Computed values

the gas-phase dissociative ionization e⁻ + Y(OEt)3 → Y(OEt)2⁺ + OEt + 2 e⁻ was studied in PBE0-D3(BJ)//ωB97X-D3(BJ) (remark: not checked against measurements; a structure keeps a stray imaginary mode), where its thermochemical threshold energy at 0 K equals 9.84 eV.
Within r2SCAN meta-GGA, Os migration by the vacancy mechanism in TiC (space group Fm-3m) (on C's site, paired with a vacancy of C) is found to have a Bader charge of Os (at the transition state) of -0.37 e, a magnetic moment of Os (at the transition state) of 0 μB, a relaxation volume (at the transition state) of 19.4 Å³, a shortest Os-C distance (at the transition state) of 1.98 Å and a shortest Os-Ti distance (at the transition state) of 2.21 Å.
Within PW6B95-D3(BJ)//ωB97X-D3(BJ), the protonolysis reaction GeH₃I(g) + HI(g) → GeH₂I₂(g) + H₂(g) is found to have a reaction enthalpy at 298 K of -67.6 kJ/mol.
Within CCSD(T) with measured sublimation enthalpies, the reaction MoCp(CO)2(NO)(g) + 4 H2(g) → Mo(s) + HCN(g) + 3 CO(g) + 3 CH4(g) is found to have a reaction enthalpy at 298 K of -2.30 eV.
A Ga atom (bonded to 5 O; 2.83 Å from the defect) at interstitial H (charge +1; as a hydroxyl; nearest metals Zn at 2.5 Å, Ga at 2.6 Å, In at 2.6 Å, Ga at 2.8 Å and Ga at 2.8 Å) in amorphous phase of In-Ga-Zn-O with 1:4:1 cation stoichiometry was studied in HSE06 on r²SCAN geometries (remark: such values missed their lab check; a learned potential made the glass; includes a lasting rearrangement of the glass), where its quadrupole coupling C_Q of ⁷¹Ga equals -17.5 MHz.
Interstitial W (Wᵢ) in wurtzite GaN (q = 0) was studied in r2SCAN meta-GGA (remark: such values missed their lab check; metastable, as the same atoms form a lower defect), where its initial-state N 1s binding-energy shift from the perfect crystal (one atom 1.8 Å from the defect's centre) equals -0.41 eV, its initial-state N 1s binding-energy shift from the perfect crystal (one atom 2.2 Å from the defect's centre) equals -0.16 eV, its initial-state N 1s binding-energy shift from the perfect crystal (one atom 2.3 Å from the defect's centre) equals -0.10 eV, its initial-state N 1s binding-energy shift from the perfect crystal (mean over 2 atoms 3.0 Å from the defect's centre) equals -0.11 eV, its initial-state N 1s binding-energy shift from the perfect crystal (mean over 2 atoms 3.5 Å from the defect's centre, the lower in value of 2 sorts there) equals -0.11 eV and its initial-state N 1s binding-energy shift from the perfect crystal (one atom 3.5 Å from the defect's centre, the higher in value of 2 sorts there) equals -0.06 eV.
Within PBEsol on HSE06 geometries, a vacancy of O in InGaZnO4 (space group P2/m) (Ga and Zn ordered in rows, charge +1, spin 1/2, on the O site with 3 In and 1 Zn at a mean 2.12 Å, about Cs symmetry, nucleus: In with 5 O at 2.12 to 2.22 Å, 3.42 Å from the atom with the most spin, mean of 2 alike) (remark: this charge is never the stable one) is found to have a quadrupole coupling eQVzz/h of ¹¹⁵In of 218 MHz and a net spin on the atom (in its Voronoi cell) of 0.100 electrons.
Ru on Zn's site in wurtzite ZnO (space group P63mc) (charge 0, spin 2, about Cs symmetry, nucleus: O with 3 Zn at 1.95 to 1.98 Å and 1 Ru at 2.08 Å, 2.08 Å from the atom with the most spin, mean of 2 alike) was studied in HSE06 hybrid DFT, where its net p spin on the atom (in its PAW sphere) equals 0.115 electrons.
An O atom (bonded to 2 In and 2 Zn; 3.24 Å from the defect) at interstitial H (charge -1; as H on metal; nearest metals Zn at 1.6 Å, In at 2.0 Å, Zn at 2.4 Å, Zn at 2.6 Å and Zn at 3.2 Å) in amorphous In-Ga-Zn oxide (In:Ga:Zn = 5:1:6) was studied in LAK on r²SCAN geometries (remark: such values missed their lab check; a learned potential made the glass; usually not the lowest form at this charge; includes a lasting rearrangement of the glass), where its quadrupole coupling C_Q of ¹⁷O equals -1.93 MHz.
Within transition-state theory on ωB97M-V//r²SCAN+rVV10, the reaction O-H* + O-POCl2* → (O)2POCl* + HCl (later ligand exchange; following O-H* + POCl3 → O-POCl2* + HCl; the grafted P is bonded to one O of the surface) on amorphous SiO₂ surface with an OH density of 4.1 nm⁻² (periodic surface cell, 1.45 nm²) (remark: r2SCAN+rVV10 missed its lab check on barriers; one patch of a glass that a learned potential made) is found to have a log10 of the rate constant of crossing the barrier in s⁻¹ (100 °C) of -15.3, a log10 of the rate constant of crossing the barrier in s⁻¹ (200 °C) of -9.6, a log10 of the rate constant of crossing the barrier in s⁻¹ (300 °C) of -5.9 and a log10 of the rate constant of crossing the barrier in s⁻¹ (400 °C) of -3.3.
An O atom (bonded to 2 In and 1 Zn; to 3 In and 1 Zn without the defect; 3.52 Å from the defect) at interstitial H (charge +1; as a hydroxyl; nearest metals Zn at 2.4 Å, In at 2.6 Å, In at 2.7 Å, In at 3.0 Å and In at 3.1 Å) in amorphous indium-zinc oxide (5:1 In:Zn) was studied in r2SCAN meta-GGA (remark: such values missed their lab check; a learned potential made the glass), where its quadrupole coupling C_Q of ¹⁷O equals 3.85 MHz and its field-gradient asymmetry η equals 0.85.
Within HISS, Ge on Si's site next to a vacancy of Si in 4H-SiC (space group P63mc) (on the hexagonal site of Si and the hexagonal site of Si, net spin 3 μB at charge -1 and 2 μB at charge -2, in a metastable form at charge -2) (remark: the spin is unsure; the pair isn't bound at some charges) is found to have a mass-weighted displacement ΔQ between the charge states (-1/-2) of 0.89 amu^½ Å and a largest displacement of an atom between the charge states (-1/-2) of 0.07 Å.
Within HSE06 hybrid DFT, a W atom occupying an Al lattice site (W_Al) in alpha-Al₂O₃ (total magnetic moment 2 μB for q = +1 and 3 μB for q = 0) (remark: a lower state was found; such barriers missed their lab check, and real ones can be far lower) is found to have a classical capture barrier from the configuration-coordinate curves (electron capture at charge +1) of 1.66 eV, a Marcus capture barrier (electron capture at charge +1) of 1.67 eV, a classical capture barrier from the configuration-coordinate curves (hole capture at charge 0) of 2.46 eV and a Marcus capture barrier (hole capture at charge 0) of 2.30 eV.
the reaction Ti(N(CH3)2)4* → Ti(N(CH3)2)3* + N(CH3)2* on Si-terminated C54-TiSi2(111) precovered with 3.9 N(CH3)2 per nm² (cell cross-section 1.82 nm^2) was studied in rev-vdW-DF2 (remark: the search may have missed a lower arrangement of the layer), where its Ti-N distance in the transition state (breaking bond) equals 3.28 Å, its magnitude of the transition state's imaginary frequency (rigid slab) equals 90 cm-1, its net Bader charge on the adsorbate in the transition state equals -0.45 e and its zero-point correction to the forward barrier equals 0.03 eV.
Within PBEsol on r²SCAN geometries, a Rh atom occupying a Nb lattice site (Rh_Nb) in Nb₂N (space group P3̄1m) (remark: not checked against measurements) is found to have a solution energy (against bulk Rh and bulk Nb) of 2.19 eV.
Within r2SCAN meta-GGA, a single oxygen vacancy near the interface between (100)-oriented orthorhombic HfO₂ and the amorphous SiO₂ beneath it (0.6 Å into the amorphous SiO2 from interface 1, at a site bonded to 1 Hf + 1 Si, Fermi level at the VBM of orthorhombic HfO2, against O2 molecules) (remark: one site in one model; the carrier is trapped on other atoms nearby; not converged with the cell's size; not checked against measurements) is found to have a formation energy (charge -2) of 14.48 eV.
The W–C complex (W_Hf–C_O) in monoclinic HfO₂ (charge -2, spin 1, on the O site with 4 Hf at a mean 2.20 Å, about C1 symmetry, nucleus: Hf with 6 O at 2.08 to 2.30 Å and 1 C at 2.10 Å, 3.88 Å from the atom with the most spin) was studied in HSE06 hybrid DFT (remark: hardly checked against measurements for such a metal; the isotropic part lacks core polarization), where its isotropic ¹⁷⁷Hf hyperfine coupling a equals 11.8 MHz and its axial ¹⁷⁷Hf hyperfine coupling b (A∥ = a + 2b) equals 1.34 MHz.
Within TASK on r²SCAN geometries, MgZnO₂ (Pmc21) with 6.25% of the Zn sites occupied by Al (1.3×10²¹ cm⁻³) (ordered alloy supercell, periodic charge-neutral doping, pristine r2SCAN lattice constants, SOC not included) (remark: not checked against measurements) is found to have a dopant scattering potential for electrons (rms matrix element times cell volume, between states 0.74 Å⁻¹ apart and 1.26 eV from the band edge) of 19 eV Å³.
a zero-bias MIM junction of FE ZrO₂(111) (Pca2_1) with Ru(0001) on both sides (6 cation planes thick, hcp Ru strained to fit the film, abrupt single-domain model, polarization counted from cubic fluorite, with 1/2 O added for each outermost cation at its top interface, polarized toward the top interface, planes counted from the interface that the polarization points away from) was studied in r²SCAN+rVV10 (remark: not checked against measurements), where its density of states at the Fermi level in cation plane 1 equals 0.077 per eV per cation, its density of states at the Fermi level in cation plane 2 equals 0.0041 per eV per cation, its density of states at the Fermi level in cation plane 3 equals 0.00020 per eV per cation, its density of states at the Fermi level in cation plane 4 equals 5.5e-05 per eV per cation, its density of states at the Fermi level in cation plane 5 equals 0.0010 per eV per cation and its density of states at the Fermi level in cation plane 6 equals 0.027 per eV per cation.
Within r²SCAN+rVV10, ZB AlN containing 8.33% iron (cation basis) (fully relaxed Al₄₄Fe₄N₄₈ supercell, one special quasi-random structure) is found to have a volume per cation site of 20.99 Å³ and a net spin moment of the cell (from a start with parallel spins) of 20 μB.
Within r2SCAN meta-GGA, La on Hf's site next to a vacancy of O in HfZrO4 (space group Pc) (an ordered alloy, in its lowest form at each charge) (remark: not checked against measurements) is found to have a transition level above valence band (0/-1) of 3.78 eV, a pressure coefficient of the transition level's height above the valence band (0/-1) of 7 meV/GPa and a pressure coefficient of the transition level's depth below the conduction band (0/-1) of 6 meV/GPa.
A C atom (bonded to H and 2 C; C-C 1.36 to 1.42 Å; one of 2 alike) of intact adsorbed HfCp(NMe2)3 on clean β-Si₃N₄(0001) surface (0.67 nm⁻² coverage) was studied in PBEsol ΔSCF on r²SCAN+rVV10 geometries (remark: its lab check passed, but had no case like this; the surface is metastable, as it has a lower form; partly dissociated, with a bond stretched by over 18%; at best metastable, as a reacted form is lower), where its core-level C 1s binding energy (from the vacuum level of the adsorbate-free surface, calibrated to one measured line) equals 289.95 eV.
MoSe₂ (2H polytype, P63/mmc) containing 3.2×10²⁰ Sb atoms per cm³ on 1% of its Se lattice sites (layered bulk, ordered array of neutral dopants, undoped r2SCAN+rVV10 cell) was studied in r²SCAN+rVV10 (remark: not checked against measurements), where its mean linear lattice strain if the cell were freed equals 0.005 %, its lattice strain along c if the cell were freed equals -0.269 %, its lattice strain perpendicular to c if the cell were freed equals 0.142 %, its linear lattice strain per dopant density equals 0.16 Å³ and its calculated change in the band gap from the dopants' lattice strain alone equals -0.016 eV.
Within rev-vdW-DF2, the transition state of sulfur in-diffusion at the scandium-terminated ScSi(010) surface (axes c < a < b, 1.7 S atoms/nm², between its most stable site on the surface and that up to 2.15 Å deep) (remark: run without spin, though it may be magnetic; a whole plane shifted sideways, so it may depend on the slab's size; the saddle leads to a state with a displaced host atom) is found to have a vibrational frequency of S in the fixed host (lower of two modes across the path) of 332 cm⁻¹ and a vibrational frequency of S in the fixed host (higher of two modes across the path) of 339 cm⁻¹.
Within ωB97M-V//ωB97X-D3(BJ), gaseous BCl2(NC4H8) (name: dichloro(pyrrolidino)borane) (remark: not checked against measurements; the ion is at best metastable; a dipole-bound anion wouldn't show in this basis) is found to have an adiabatic electron affinity of -0.72 eV.
Interstitial W in zinc-blende SiGe (space group F-43m) (an ordered alloy, charge +1, spin 1/2, about C3v symmetry, nucleus: Si with 4 Ge at 2.40 to 2.41 Å, 6.04 Å from the atom with the most spin, mean of 3 alike) was studied in r²SCAN on HSE06 geometries (remark: sensitive to the k-mesh), where its net spin on the atom (in its Voronoi cell) equals 0.009 electrons.
a V_O carrying 2 extra H atoms near the HfO₂/Si(001) heterointerface (depth 1.1 Å into a-HfO₂ above interface 1, the upper Si(001) face) was studied in r2SCAN meta-GGA (remark: one site in one model; shallow levels aren't counted), where its stable charge with the Fermi level at the VBM of Si equals 2 e and its stable charge with the Fermi level at the CBM of Si equals 0.00 e.
Within r2SCAN meta-GGA, the V_Si–B complex in NbSi₂ (space group P6₂22) (7 Si and 5 Nb around B, counting Si vacancy formation relative to pure Si, B chemical potential set by its α-rhombohedral phase) (remark: not checked against measurements) is found to have a solution energy (without zero-point energy) of 1.65 eV.
Within PW6B95-D3(BJ)//ωB97X-D3(BJ), the ligand-exchange pathway from Al(C₂H₅)Cl₂ + Zn(C₂H₅)₂ to Al(C₂H₅)₂Cl + Zn(C₂H₅)Cl in the gas phase (remark: not checked against measurements) is found to have a reaction enthalpy at 298 K of -6.8 kJ/mol.
Within r2SCAN meta-GGA, an O atom (bonded to 2 In and 2 Zn; to 2 In and 1 Zn without the defect; 3.73 Å from the defect) at an O vacancy holding one H (charge -1; as H on metal; the missing O was bonded to 2 In and 2 Zn; nearest metals In at 1.9 Å, Zn at 2.1 Å, Zn at 2.1 Å, In at 2.2 Å and Zn at 3.5 Å) in amorphous indium-zinc oxide (1:2 In:Zn) (remark: not checked against measurements; a learned potential made the glass; it may ionize in a larger cell; metals trap two of the electrons, and in HSE06 such forms are almost never as stable as charge +1; without the cell's charged background, about 0.2 eV higher per unit of positive charge; with the core hole its sign may differ) is found to have an initial-state O 1s binding-energy shift (relative to its element's mean in the defect-free film) of -0.34 eV and an initial-state O 1s binding-energy shift (relative to the same atom without the defect) of -0.12 eV.
the aqueous oxidation of the Ge-Si bond of Ge(OH)3-SiH3 (a cluster model of SiGe) by peracetic acid with HF (3 further explicit waters, etchant at 1 mol/L, its parts already together, multistep oxidation) was studied in ωB97M-V/C-PCM//B3LYP-D4 (remark: this method missed its lab check; no saddle was found, so a constrained structure stands in for it), where its Gibbs energy of the fifth transition state relative to the separated reactants (Si-O forms, 25 °C) equals -25.2 kJ/mol and its Gibbs energy of the seventh transition state relative to the separated reactants (Si-F breaks and H transfer, 25 °C) equals 8.2 kJ/mol.
An Ag atom occupying a Zr lattice site (Ag_Zr) in monoclinic ZrO₂ (space group P2₁/c) (spin state with total moment 1 μB for defect charge +2 and 0 μB for defect charge +1, metastable form of the defect at charge +1) was studied in HISS (remark: the same atoms are lower as another defect; such values missed their lab check), where its vertical emission energy if radiative (electron capture at charge +2) equals 3.96 eV.